1. gaseous IrMe2⁺, triplet, cation of: dimethyliridium: ωB97X-D3(BJ) ZPE 1.952 eV
2. gaseous Cu(NH3)⁺, singlet, cation of: amminecopper: ωB97X-D3(BJ) ZPE 1.058 eV, lowest harmonic vibrational wavenumber 444 1/cm, highest harmonic frequency 3569 1/cm